Computed values

We ran r2SCAN meta-GGA on titanium disilicide in Cmcm (C49 structure with a < c < b, shear stress on (010) along [100] only, all other components zero) (remark: past the first instability in r2SCAN) and found that its shortest Ti–Si bond length at peak stress among bonds present in the unstrained crystal is 2.51 Å, its largest separation of initially neighbouring titanium and silicon atoms at the highest stress reached is 3.22 Å, its shortest Si–Si bond length at peak stress among bonds present in the unstrained crystal is 2.42 Å and its largest separation of initially neighboring silicon atoms at the highest stress reached is 2.54 Å.